compound, system, functional, remark, result
"orthorhombic Pca2_1 HfO2:Zr with Zr on 50% of cation sites and the dopants put into adjacent cation planes in turn, the planes normal to the polar phase's c axis", "relaxed lattice, Hf16Zr16O64 simulation cell", HSE06 hybrid DFT, -, "ε_r^S (static, mean) 22.6; static dielectric constant along the long a axis at fixed strain 19.7; ε_b at fixed strain (static) 24.6; κ along the polar axis c (static, fixed strain) 23.6"
bare Cu(111), "octylphosphonic acid adsorbed, 1.48 nm² cell, gas at 10 Pa", transition-state theory on rev-vdW-DF2//r2SCAN+rVV10, this method missed its lab check on desorption; crowded by its periodic images, "log10(equilibrium coverage) of the molecularly adsorbed species at 250 °C, as a fraction of sites and with reactions neglected -2.4"
CH3C(C)CC(CH3)CO* dissociation into CH3C(C)CCCH3* and CO* on Ru(10-11), -, r2SCAN+rVV10//rev-vdW-DF2, not checked against measurements, "surface reaction energy ΔE, each adsorbate in its own cell -0.32 eV"
Al/Ni-terminated NiAl(110) with adsorbed NiCl2, -, rev-vdW-DF2, this method missed its lab check, "adsorption energy ΔE_ads (exothermic negative) -3.10 eV; E_form (ref. Ni(s), HCl(g), H2(g)) -1.67 eV"
loss of H⁺ from the neutral complex [Co(C6H6O7)(H2O)3] to give [Co(C6H5O7)(H2O)3]⁻ in water, "ligand, in any protonation state: citrate", ωB97M-V/C-PCM//B3LYP-D4 with no outer waters and a literature proton hydration energy, the same calculation in ωB97M-V/SMD missed its lab check, −log K_a at 25 °C 3.8
bare C54-TiSi2(001), "reaction Hf(NMe2)4 → C8H23HfN4* + H* (by C-H scission; Hf(NMe2)4 = tetrakis(dimethylamido)hafnium) at a full inhibitor layer of butanethiol (bound by BuSH → C4H9S* + H*; 5.1 per nm²), less one molecule per cell,, 1.57 nm² cell", optB88-vdW//r2SCAN+rVV10, "not checked against measurements; a product has no bond to the surface, and might desorb; the slab has a lower form", "reaction energy with the products still adsorbed, referenced to the separated reactants 0.72 eV"
Hf_ad on free-standing ML 2H-MoS2, -, HSE06 hybrid DFT, "the same atoms are lower as another defect; such sites, shapes and spins missed their lab check", "net atomic charge of Hf from Bader analysis, charge state +1 1.25 e; net spin polarization N_↑ − N_↓ in the 0 charge state 0.0 μB; minimum Hf–S distance for defect charge 0 2.36 angstrom; height of the Hf atom above the outermost atomic plane (q = 0) 0.50 angstrom; net atomic charge of Hf from Bader analysis, charge state 0 1.72 e; net spin polarization N_↑ − N_↓ in the -1 charge state 1 μB"
the gas-phase dissociative ionization e⁻ + Mo(CO)4(OH2) → Mo(CO)3(OH2)⁺ + CO + 2 e⁻, -, r2SCAN-D4//ωB97X-D3(BJ), not checked against measurements, thermochemical onset at 0 K 9.20 eV